Calculated properties

Formula, Symmetry, System, Functional, Remark, Result
Ir(111) with no preadsorbed species, -, "band of the antisymmetric C-H stretch of CH3 bonded to Ir (2 modes per cell) at the reacting site after the step SiMe3* → SiMe2* + Me* (earlier: SiMe3(NMe2) dissociates at its bond to NMe2), slab model with a cell area of 1.0 nm²", r²SCAN+rVV10, not checked against measurements; the product may have lower forms, surface-normal component of the infrared intensity per cell 0.3 km/mol
bare (111)-oriented copper surface, -, "surface Cu atom (bonded to 9 Cu, and to Bi of the adsorbate; level with the adsorbate-free surface's top heavy atom; one of 3 alike) beside reacted BiCl3 (split into Bi (on Cu) and 3 × Cl (on Cu)), surface coverage 1.14 nm⁻²", r²SCAN ΔSCF on r²SCAN+rVV10 geometries, "its lab check passed, but had no case like this; other products may be lower", "Cu 2p3/2 core-level binding energy (CLBE, Fermi-level reference, aligned to one measured peak) 932.84 eV; XPS chemical shift of Cu 2p3/2 from the substrate component 0.04 eV; Cu 2p3/2 CLS in the initial-state approximation, relative to the substrate peak 0.06 eV; final-state term of ΔEB(Cu 2p3/2) relative to the substrate peak -0.02 eV"
short-circuited Mo(110)/wurtzite Al0.67Sc0.33N(0001)/Mo(110) capacitor, -, "8 cation planes thick, ordered alloy with zigzag chains of the rarer cation, bcc Mo strained to fit the film, single domain, with Mg in place of all the outermost cations at its top interface, polarized away from the top interface", PBEsol on r²SCAN+rVV10 geometries, not checked against measurements, out-of-plane electric field Ez inside the film (negative if antiparallel to P) -1.6 MV/cm
amorphous In-Ga-Zn oxide (In:Ga:Zn = 2:1:1), -, "mean spectrum of 8 random O atoms, defect-free, quenched sample 6, 1 eV broadening, energy scale calibrated to ZnO's measured peak", r²SCAN with a full core hole, not checked against measurements; a learned potential made the glass, "cross section at the 1st of 2 maxima in the O K-edge NEXAFS spectrum 1.00 Mb; σ_peak (O K-edge, 2nd of 2 peaks) 0.76 Mb"
amorphous HfO2 with 6.7 OH/nm², -, "band of the O-H stretch of hydrogen-bonded OH bonded to two Hf (one mode per cell) at the reacting site before the step O-H* + O-HfCl3* → (O)2HfCl2* + HCl (earlier: HfCl4 binds at O-H and loses Cl as HCl), slab model with a cell area of 1.2 nm²", rev-vdW-DF2, "not checked against measurements; one small patch, and a learned potential made the glass", surface-normal component of the infrared intensity per cell 260 km/mol
gaseous SiMeI2, -, name: diiodo(methyl)silicon, G0W0@ωB97X-D3(BJ)//ωB97X-D3(BJ), not checked against measurements, "IE of occupied level 13, numbered from the top with degenerate levels merged 15.6 eV; IE of occupied level 14, numbered from the top with degenerate levels merged 16.1 eV; IE of occupied level 15, numbered from the top with degenerate levels merged 21.1 eV; IE of occupied level 16, numbered from the top with degenerate levels merged 21.9 eV; IE of occupied level 17, numbered from the top with degenerate levels merged 23.0 eV; IE of occupied level 18, numbered from the top with degenerate levels merged 23.1 eV"
(0001) face of beta-Si3N4 carrying 6.0 NH2 sites and 6.0 NH sites per nm², -, "band of the symmetric N-H stretch of hydrogen-bonded NH2 bonded to Si (one mode per cell) at the reacting site after the step Ru(dmbd)(CO)3 → Ru(dmbd)(CO)2* + CO (dmbd = 2,3-dimethylbutadiene), slab model with a cell area of 1.5 nm²", r²SCAN+rVV10, such values missed their lab check in r2SCAN+rVV10; the product may have lower forms, harmonic vibrational wavenumber ν̃ 3532 cm^-1; harmonic wavenumber after deuteration (H → D) 2552 cm^-1
bixbyite indium oxide, Ia-3, "nearest-neighbor N_{O}–Zn_{In} pair, charge +4, C1 symmetry, local vibrational mode: the 3rd highest of 4 found about its light atoms", PBEsol at r²SCAN's lattice, "its lab check passed, but had no case like this; the defect has a further local mode, which wasn't calculated", ω_harm 781 cm^-1